niobium nitride [P-6m2, hexagonal], Ag diffusion via vacancies, on N's site, paired with a vacancy of N / DFT-r2SCAN / silver Bader net charge in the minimum-energy state: -0.67 e / magnetic moment of Ag in the lowest-energy state: 0 Bohr magnetons / relaxation volume in the lowest-energy state: 15.1 Å3 / shortest Ag-Nb distance in the lowest-energy state: 2.41 Å / shortest Ag-N distance in the lowest-energy state: 2.69 Å
Ag atom occupying an W site in amorphous Ni$_{55}$W$_{45}$, mean over sites / DFT-r2SCAN (remark: a learned potential made the glass) / q$_{Bader}$(Ag): -0.34 e / atoms-in-molecules (AIM) volume of Ag: 16.0 Å3 / Ag magnetic moment: 0 Bohr magnetons / distance from Ag to its nearest neighbor: 2.57 Å
purple plague [Fm-3m, cubic], Ag substitutional on Al (Ag$_{Al}$) / DFT-r2SCAN / Ag Bader charge: -0.15 e / local magnetic moment on Ag: 0 Bohr magnetons / relaxation volume: 4.7 Å3 / d$_{min}$(Ag-Au): 2.74 Å / d$_{min}$(Ag-Al): 2.97 Å
IrAl [Pm-3m, cubic], Ag substitutional on Al (Ag$_{Al}$) / DFT-r2SCAN / Ag Bader charge: 0.04 e / local magnetic moment on Ag: 0 Bohr magnetons / relaxation volume: 4.5 Å3 / d$_{min}$(Ag-Ir): 2.69 Å / d$_{min}$(Ag-Al): 2.96 Å
B4 zinc oxide, complex formed by an Ag substitutional on Zn and a Ga substitutional on Zn (Ag$_{Zn}$–Ga$_{Zn}$), charge 0, atom: Ag with 4 O at 2.24 to 2.37 Å, part of the defect / DFT-r2SCAN / QTAIM atomic charge of Ag in the ground state: 0.55 e
extra silver atom in a borosilicate glass with four B to 15 Si atoms, charge +1, mean over cells' lowest sites / DFT-r2SCAN (remark: the glass is a bond-switching model) / q$_{Bader}$(Ag): 0.78 e / total spin magnetic moment: 0.0 Bohr magnetons
Nb$_{4}$N$_{3}$ [I4/mmm, tetragonal], Ag interstitial (Ag$_{i}$) / DFT-r2SCAN / Ag Bader charge: -0.86 e / local magnetic moment on Ag: 0 Bohr magnetons / relaxation volume: 16.6 Å3 / d$_{min}$(Ag-Nb): 2.44 Å / d$_{min}$(Ag-N): 3.08 Å
zincblende cadmium telluride, complex formed by an Ag substitutional on Cd and the H interstitial (Ag$_{Cd}$–H$_{i}$), charge 0, atom: Ag with 1 H at 2.06 Å and 3 Te at 2.72 Å, part of the defect / DFT-r2SCAN / QTAIM atomic charge of Ag in the ground state: 0.13 e